Simulation summary

GaAs (gallium arsenide) (space group F4̄3m), S solute atom at an As lattice site, coherent TB on (111),, rotation-type twin, total supercell charge +1
functional: r2SCAN (VASP)
net atomic charge of S from Bader analysis, site nearest the fault plane: -0.9 e
minimum S–Ga separation for the site nearest the fault plane: 2.489 Å
S off-site displacement (site nearest the fault plane): 0.01 Å
Bader charge of S far from the fault: -0.9 e
shortest nearest-neighbour distance d(S–Ga) at a site remote from the fault: 2.489 Å
off-center displacement of S far from the fault: 0.00 Å

MgAl₂O₄ with an amorphous structure, reaction Mg-O + H2O → Mg-OH + H-O of one molecule with one Mg-O bond, at one 2.05 Å bond picked as typical, with the attacked Mg bonded to 5 O, and the leaving O to 3 Al and 1 Mg at angles of 96°, 111° and 114° to the bond, in the product
functional: r2SCAN+rVV10
remark: a learned potential made the glass; other bonds change too; the attacked bond doesn't fully break
Mg–O distance (attacked atom to leaving atom): 2.18 Å
distance from the molecule-derived O to the attacked Mg site: 2.35 Å
distance of the transferred hydrogen atom from the molecule's oxygen atom: 2.07 Å
r(leaving O···transferred H): 0.98 Å

the gas-phase dissociation SiH2(py)⁻ → SiH(py) + H⁻, py: pyridine
functional: ωB97M-V//ωB97X-D3(BJ)
remark: not checked against measurements
E_diss at 0 K: 3.07 eV

the gas-phase dissociative electron attachment e⁻ + Ru(CO)2(CNMe) → Ru(CO)2 + CNMe⁻ (as loosely held pieces), CNMe: methyl isocyanide
functional: r2SCAN-D4//ωB97X-D3(BJ)
remark: not checked against measurements
0 K thermochemical threshold energy: 2.11 eV

the gas-phase dissociation AsH2Et → AsH2 + C2H5
functional: r2SCAN-D4//ωB97X-D3(BJ)
remark: not checked against measurements
D_0: 2.33 eV

a Si dangling bond (backed by three N) near the interface of SiO2 on Si3N4 (model 2), 2.4 Å into the amorphous Si3N4 from interface 2, Fermi level at the VBM of amorphous Si3N4, against H2 molecules
functional: DFT-r2SCAN
remark: one site in one model; not checked against measurements
formation energy relative to the H-passivated site (q = +1): 1.34 eV
formation energy relative to the H-passivated site (q = 0): 1.75 eV
formation energy relative to the H-passivated site (q = -1): 3.72 eV

pristine rhodium (111) substrate, O atom (bonded to 3 Rh of the surface) of adsorbed atomic O, adsorbate coverage of 1.01 per nm²
functional: r2SCAN on r2SCAN+rVV10 geometries
ground-state q_Bader(O): -0.75 e
atoms-in-molecules (AIM) charge on O with the core vacancy present and its charge counted: -0.61 e
adsorbate Bader electron gain in the core-hole state (overstates charge transfer): 0.87

gas-phase release of a singly charged fluorine cation from BF₂I⁺ to form BFI
functional: ωB97M-V//ωB97X-D3(BJ)
remark: not checked against measurements
E_diss at 0 K: 14.48 eV

surface-hydroxylated (0001) α-Al₂O₃ (areal density of bridging OH = 15.3 nm⁻²), F atom (bonded to P) of intact adsorbed PF5, adsorbate coverage of 0.73 per nm²
functional: r2SCAN on r2SCAN+rVV10 geometries
remark: at best metastable, as a reacted form is lower; a bond of the surface opens
ground-state q_Bader(F): -0.79 e
atoms-in-molecules (AIM) charge on F with the core vacancy present and its charge counted: 0.01 e
adsorbate Bader electron gain in the core-hole state (overstates charge transfer): 0.11

SiH3(NMe2) adsorbed on Si(100)-(2×1), with one H on each dimer atom, adsorbed without dissociation, 0.85/nm²
functional: RPA+rSE@PBEsol//r2SCAN+rVV10
remark: not checked against measurements
Ead (negative values indicate attraction to the surface): -0.37 eV

loss of one H atom from adsorbed CH₃C(CH₃)O to the Cu(111) surface, leaving CH₃C(CH₂)O* and H*
functional: RPBE//rev-vdW-DF2
remark: not checked against measurements
ΔE_rxn (species adsorbed separately): 0.84 eV

SiO₂/Si(001) stack (structure 4), O atom (bonded to 2 Si at 1.62 Å with an angle of 125°; 7.5 Å into the amorphous SiO2 from the interface) in a stack
functional: r2SCAN ΔSCF on HSE06 geometries
remark: atoms' shifts narrowly missed their lab check; one small model of the interface
O 1s core-level shift with respect to the mean binding energy in the a-SiO₂ interior: -0.01 eV

polar orthorhombic (Pca21) HfO2 with Y on 6.25% of the cation sites and compensating vacancies on 1.56% of the O sites, with the dopants filling adjacent cation planes in turn, normal to the polar phase's c axis, stress-free, Hf30Y2O63 cell, single domain, axis 1 the long one and 3 along the polarization as counted from fluorite
functional: DFT-HSE06
remark: not checked against measurements
33 component of the piezoelectric stress tensor e: -1.20 C/m²
31 component of the piezoelectric stress tensor e: -1.61 C/m²
32 component of the piezoelectric stress tensor e: -1.39 C/m²
15 component of the piezoelectric stress tensor e: -0.24 C/m²
24 component of the piezoelectric stress tensor e: 0.53 C/m²

ordered Hf₀.₅Zr₀.₅O₂ (space group Pc), missing O atom, O position, neighbour shell 2 Hf + 2 Zr averaging 2.19 Å, spin moment 1 μB at q = +1, 0 μB at q = 0, metastable at q = +1
functional: DFT-r2SCAN
remark: such values missed their lab check
E_rel (q = +1, from the q = 0 geometry): 0.91 eV
Huang–Rhys factor S for relaxation in charge state +1 from the geometry of charge state 0: 27
effective phonon frequency ħΩ for charge state +1 in the +1/0 configuration coordinate diagram: 26 meV
E_rel (q = 0, from the q = +1 geometry): 0.87 eV
Huang–Rhys factor S for relaxation in charge state 0 from the geometry of charge state +1: 25
effective phonon frequency ħΩ for charge state 0 in the +1/0 configuration coordinate diagram: 27 meV

gas-phase dissociative ionization e⁻ + Mg(NMe2)2 → Mg(NMe2) + NMe2⁺ + 2 e⁻
functional: PBE0-D3(BJ)//ωB97X-D3(BJ)
remark: not checked against measurements; a ground state's spin is unsure; the ion is taken intact, though it has a lower isomer
0 K thermochemical threshold energy: 11.32 eV

complexation equilibrium [Cu(H₂O)₆]²⁺ + C₄H₂O₄²⁻ ⇌ [Cu(C₄H₂O₄)(H₂O)₃] + 3 H₂O in water, ligand, in any protonation state: maleate
functional: ωB97M-V/SMD//B3LYP-D4 with 12 explicit outer waters
remark: this method missed its lab check; the method's mean absolute error on like measurements is 1.8 log units
log K for binding at 25 °C: 5.7
ΔG°_rxn(25 °C): -32.8 kJ mol⁻¹